formula & system & method & remark & result \\
\hline
unpassivated CaO(100) surface & reaction Ca* + Al(CH3)3(g) → [1 Al in Ca's place, with 1 CH3 adsorbed]* + Ca(CH3)2(g) at a top Ca atom (originally bonded to 5 O), 1.37 nm² supercell & RPBE//r²SCAN+rVV10 & not checked against measurements & calculated reaction energy of the conversion reaction 2.69 eV \\
bimolecular gas-phase abstraction step Br + SiH$_{3}$CH$_{3}$ → SiH$_{2}$CH$_{3}$ + HBr & - & r²SCAN-D4//ωB97X-D3(BJ) & - & enthalpy of reaction at 298 K 5.4 kJ/mol \\